Computed values

compound & space group & system & functional & remark & result \\
\hline
gaseous Al(nBu)Cl2 & - & name: butyldichloroaluminium & binary-encounter-Bethe (BEB) theory on G0W0 levels//ωB97X-D3(BJ) & not checked against measurements & k$_{ion}$ (Maxwellian electrons, k$_{BT}$ = 2 eV) 3.6e-16 m³/s; k$_{ion}$ (Maxwellian electrons, k$_{BT}$ = 3 eV) 3.6e-15 m³/s; k$_{ion}$ (Maxwellian electrons, k$_{BT}$ = 5 eV) 2.6e-14 m³/s; k$_{ion}$ (Maxwellian electrons, k$_{BT}$ = 10 eV) 1.5e-13 m³/s \\
amorphous gallium zinc oxide with an atomic Ga:Zn ratio of 5:1 & - & O atom (bonded to 2 Ga and 1 Zn; 2.82 Å from the defect) at an O vacancy with one H 2.2 Å away (charge -1; as H on metal; the missing O was bonded to 2 Ga and 1 Zn; the metals nearest to the vacant site are Ga at 1.4 Å, Ga at 1.6 Å, Zn at 2.4 Å, Ga at 2.7 Å and Zn at 3.1 Å) & HSE06 on r2SCAN geometries & such values missed their lab check; a learned potential made the glass; metals trap two of the electrons & C_Q (e²qQ/h) of ¹⁷O 5.47 MHz \\
CH$_2$CHCHCHCHCH ring adsorbed on Pt(111) & - & - & rev-vdW-DF2 & - & closest C(ads)–Pt(surf) contact 2.09 Å; maximum C-C bond length within the adsorbate 1.52 Å \\
amorphous SiO$_2$ with a surface OH density of 4.1 nm⁻² & - & band of the symmetric Hf-O stretch of OH bonded to Hf (mixed with the motion of the slab's own bonds; one mode per cell) at the reacting site before the step O-H* + O-Hf(OH)3* → (O)2Hf(OH)2* + H2O (earlier: HfCl4 binds at O-H and loses Cl as HCl, then H2O replaces the grafted group's Cl with OH, releasing HCl (three times)), in-plane cell area of 1.5 nm² & r2SCAN+rVV10 & one small patch, and a learned potential made the glass & mean internuclear distance r of the bonds taking part in the stretch 1.926 Å; Cartesian spring constant between the bonded atoms along the internuclear axis 23.9 eV/Å² \\
F-43m GaSb with [Ge_Sb] = 1.1×10²¹ cm⁻³ (6.25% of Sb sites) & - & ordered neutral dopants, r2SCAN+rVV10 lattice parameters of the pristine host, spin-orbit coupling neglected & DFT-r2SCAN & the same calculation in HSE06 missed its lab check & optical band gap widening 0.643 eV; optical effective mass of holes m*$_{opt}$ 0.348 m0; Drude plasma frequency 2.09 eV \\
bare Ir(111) & - & band of the bend of CH bonded to two C and Ir (the 5th highest in wavenumber of 5 such; 3 modes per cell) at the reacting site after the step RuCp2 → Ru(C5H5)* + C5H5*, 1.0 nm² cell & r2SCAN+rVV10 & the product may have lower forms & assigned motion's contribution to the vibrational band 69 % \\
MoP & P$\bar{6}$m2, No. 187 & lithium diffusion via vacancies, Mo-site species + V_Mo pair, chemical-potential range cut off by elemental precipitation or spontaneous vacancies, stability against other compounds not imposed & optB86b-vdW on r2SCAN geometries & the same calculation in r2SCAN missed its lab check; a structure wasn't relaxed in its final electronic state; a saddle isn't fully relaxed; diffusion in real samples may be far faster & activation energy for diffusion including vacancy formation in the molybdenum-rich limit 6.02 eV; activation energy for diffusion including vacancy formation in the phosphorus-rich limit 4.64 eV \\
amorphous GeSe & - & reaction Ge-Se + H2O → Ge-OH + H-Se of one molecule with one Ge-Se bond, at one 2.43 Å bond picked for a low transition state, with the attacked Ge bonded to 2 Se and 2 Ge, and the leaving Se to 2 Ge at an angle of 94° to the bond, with the molecule beside it, before it reacts & r2SCAN+rVV10 & a learned potential made the glass & internuclear distance r between the attacked germanium and the leaving selenium 2.44 Å; Ge–O distance (attacked atom to the molecule's O) 3.48 Å; O–H distance (O from the molecule, H the transferred atom) 0.98 Å; Se(leaving)–H(transferred) distance 3.48 Å \\
H/Ge(100)-(2×1) at 1 ML coverage (one H on each dimerized Ge) & - & band of the antisymmetric C-H stretch of CH3 bonded to N (one mode per cell) at the reacting site after the step Ge-H* + Hf(NEtMe)4 → Ge-NEtMe* + HfH(NEtMe)3, in-plane cell area of 1.3 nm² & r2SCAN+rVV10 & the product may have lower forms & mean internuclear distance r of the bonds taking part in the stretch 1.094 Å; Cartesian spring constant between the bonded atoms along the internuclear axis 29.4 eV/Å² \\
a-In$_2$O$_3$ & - & O atom (bonded to 3 In at 2.00 to 2.10 Å), defect-free, melt-quenched sample 7 & r2SCAN with semicore states & such values missed their lab check; a learned potential made the glass & C_Q (e²qQ/h) of ¹⁷O 5.23 MHz \\
β-phase Ga$_2$O$_3$ (010) facet with a hydroxyl layer of 5.8 terminally bound and 5.8 bridge-bonded OH per nm² & - & O atom (in C2H6GaO3; bonded to O and Ga, and to Ga of the surface) of the adsorbed product of the step O-GaMe2* + O3 → O-GaMe(OOOMe)* (earlier: GaMe3 binds at O-H and loses Me as CH4), adsorption density 0.73 nm⁻² & r2SCAN on r2SCAN+rVV10 geometries & the product may have lower forms & initial-state Bader charge of O (no core hole) -0.68 e; QTAIM charge of O in the presence of the core hole, including the hole's charge -0.42 e; adsorbate Bader electron gain in the core-hole state (overstates charge transfer) 0.24 \\
interstitial Ir in organosilicate glass (SiCOH), CH3/Si = 1/3 & - & q = 0, ensemble mean over amorphous models, lowest-energy site in each & r2SCAN+rVV10 on r2SCAN geometries & not checked against measurements; the glass is a bond-switching model & dissolution energy relative to bulk Ir 4.04 eV; E$_{sol}$ (ref. free Ir atom) -3.53 eV \\
the gas-phase dissociative ionization e⁻ + Ni(CO)3(OH2) → Ni(CO)2(OH2) + CO⁺ + 2 e⁻ & - & - & CCSD(T)//ωB97X-D3(BJ) & not checked against measurements; some of this molecule's thresholds have a large triples correction & thermochemical onset at 0 K 15.13 eV \\
hydroxylated w-ZnO(0001) with a bridging OH coverage of 5.6 nm⁻² & - & N atom (in C5H15N2Sn; bonded to 2 C and Sn, and to Zn of the surface) of the adsorbed product of the step O-H* + SnMe(NMe2)3 → O-SnMe(NMe2)2* + HNMe2, adsorption density 0.92 nm⁻² & r2SCAN on r2SCAN+rVV10 geometries & the slab has an unscreened polarization field; the product may have lower forms & initial-state Bader charge of N (no core hole) -1.22 e; QTAIM charge of N in the presence of the core hole, including the hole's charge -1.19 e; adsorbate Bader electron gain in the core-hole state (overstates charge transfer) 0.28 \\
the aqueous oxidation of the Si-H bond of Si(OSiH3)2(SiH3)-H (a cluster model of silicon's native oxide) by H2O2 with HCl & - & 3 further explicit waters, etchant at 1 mol/L, its parts already together, one-step oxidation & ωB97M-V/SMD//B3LYP-D4 & this method missed its lab check & ΔG of the reactant complex vs. separated reactants (25 °C) 33.9 kJ/mol; Gibbs free energy of activation relative to the separated reactants at 25 °C (Si–O and H–O forming, Si–H and O–O breaking, 2 H transferred) 126.1 kJ/mol; ΔG$_{PC}$ relative to isolated reactants (T = 25 °C) -441.4 kJ/mol \\
hydroxylated monoclinic ZrO2(-111), with 4.5 bridging OH per nm² & - & ordered monolayer of the silanetriol C4H12O3Si (O-H* + R-Si(OH)3 → O-Si(OH)2R* + H2O, R = butyl) & BEEF-vdW on rev-vdW-DF2 geometries & not checked against measurements; the silanes aren't cross-linked; a small difference, which magnifies errors; at one density or more, includes a rearrangement of the surface; at one density or more, protons moved, so the layer isn't quite the equation's product & differential reaction energy per molecule from 2.25 to 4.51 molecules/nm² (negative = favorable) -0.3 eV \\